First-principles data

| compound | symmetry | theory | remark | result |
|---|---|---|---|---|
| A-site-ordered perovskite TmCu3Fe4O12 | Im-3, no. 204 | DFT (r2SCAN) | - | average on-site plus induced spin moment μ_s per Fe 4.62 Bohr magnetons |
| RbPbMn2Br8 | P-3 | DFT (r2SCAN) | - | average on-site plus induced spin moment μ_s per Mn 4.49 Bohr magnetons |
| Ce4MoO10 | R-3m, no. 166 | r2SCAN+U | - | average on-site plus induced spin moment μ_s per Mo 2 Bohr magnetons |
| MgMo2O5 | Cmcm, no. 63 | DFT (r2SCAN) | - | average on-site plus induced spin moment μ_s per Mo 1.86 Bohr magnetons |
| Sr2FeZrO6 | Fm-3m, no. 225 | DFT (r2SCAN) | - | average on-site plus induced spin moment μ_s per Fe 3.97 Bohr magnetons |
| Ra2LaIrO6 | Fm-3m, no. 225 | DFT (r2SCAN) | - | average on-site plus induced spin moment μ_s per Ir 1.98 Bohr magnetons |
| AgMnF4 | P21/c | r2SCAN+U | - | average on-site plus induced spin moment μ_s per Mn 4 Bohr magnetons |
| Rb3AgF7 | P4/mbm, no. 127 | DFT (r2SCAN) | - | average on-site plus induced spin moment μ_s per Ag 1 Bohr magnetons |
| NaGdMo2O8 | I-4, no. 82 | DFT (r2SCAN) | - | average on-site plus induced spin moment μ_s per Gd 7 Bohr magnetons |
| LiGdPdSn | F-43m, no. 216 | DFT (r2SCAN) | - | average on-site plus induced spin moment μ_s per Gd 7 Bohr magnetons |
| shandite Rh3Sn2S2 | - | DFT (r2SCAN) | - | average on-site plus induced spin moment μ_s per Rh 0.15 Bohr magnetons |
| Cr2(PO4)(P2O7) | C2/c, no. 15 | r2SCAN+U | - | average on-site plus induced spin moment μ_s per Cr 2.5 Bohr magnetons |
| NiAlAtO6 | P4_2nm, no. 102 | r2SCAN+U | - | average on-site plus induced spin moment μ_s per Ni 2 Bohr magnetons |
| Sc3IrO7 | C2221 | DFT (r2SCAN) | - | average on-site plus induced spin moment μ_s per Ir 1.9 Bohr magnetons |
| Zr2TiNb | P4/mmm | DFT (r2SCAN) | With all its spins parallel, the crystal lies 71 meV per spin above this order in r2SCAN, which is far less than in the model. So its spins don't follow the model, and none of these values can be relied on | average on-site plus induced spin moment μ_s per Ti 2.67 Bohr magnetons; average on-site plus induced spin moment μ_s per Nb 1.88 Bohr magnetons |
| C18H34MnN4O14 | P-1, no. 2 | r2SCAN+rVV10 | - | average on-site plus induced spin moment μ_s per Mn 5 Bohr magnetons |
| Sr3LaMnCrO8 | Amm2, no. 38 | DFT (r2SCAN) | - | average on-site plus induced spin moment μ_s per Mn 2.89 Bohr magnetons; average on-site plus induced spin moment μ_s per Cr 2.9 Bohr magnetons |
| Ba2MgRuO6 | Fm-3m, no. 225 | DFT (r2SCAN) | - | average on-site plus induced spin moment μ_s per Ru 1.98 Bohr magnetons |
| ZnNi2IrO6 | R3, no. 146 | DFT (r2SCAN) | - | average on-site plus induced spin moment μ_s per Ir 2.06 Bohr magnetons |
| V3Cr2Mn | P4/mmm, no. 123 | DFT (r2SCAN) | - | average on-site plus induced spin moment μ_s per Cr 1.87 Bohr magnetons; average on-site plus induced spin moment μ_s per Mn 2.11 Bohr magnetons |
| V2CrNiIr2Al2 | P-4m2, no. 115 | DFT (r2SCAN) | - | average on-site plus induced spin moment μ_s per V 1.17 Bohr magnetons; average on-site plus induced spin moment μ_s per Cr 1.34 Bohr magnetons |
| CaTiF5 | C2/c, no. 15 | r2SCAN+U | - | average on-site plus induced spin moment μ_s per Ti 1 Bohr magnetons |
| CoAl4B2O10 | P21/c | r2SCAN+U | - | average on-site plus induced spin moment μ_s per Co 3 Bohr magnetons |
| Cs2AgCrI6 | Fm-3m, no. 225 | r2SCAN+U+rVV10 | - | average on-site plus induced spin moment μ_s per Cr 3 Bohr magnetons |
| infinite-layer CaCuO2 | - | DFT (r2SCAN) | - | average on-site plus induced spin moment μ_s per Cu 0.56 Bohr magnetons |
| Ca3Fe2Ge3O12 | Ia-3d, no. 230 | r2SCAN+U | - | average on-site plus induced spin moment μ_s per Fe 5 Bohr magnetons |
| LuCrO2 | P2/c, no. 13 | DFT (r2SCAN) | - | average on-site plus induced spin moment μ_s per Cr 4.28 Bohr magnetons |
| ScTaNbO6 | P4_2nm, no. 102 | DFT (r2SCAN) | - | average on-site plus induced spin moment μ_s per Nb 1 Bohr magnetons |
| LaFeO4 | I41/amd | r2SCAN+U | - | average on-site plus induced spin moment μ_s per Fe 3 Bohr magnetons |
| MnTi2O5 | C2/c, no. 15 | r2SCAN+U | - | average on-site plus induced spin moment μ_s per Mn 5 Bohr magnetons |
| Cd2MnSe3 | Cc | DFT (r2SCAN) | - | average on-site plus induced spin moment μ_s per Mn 4.93 Bohr magnetons |
| (NH4)2NaCrF6 | Fm-3m, no. 225 | r2SCAN+U | - | average on-site plus induced spin moment μ_s per Cr 3 Bohr magnetons |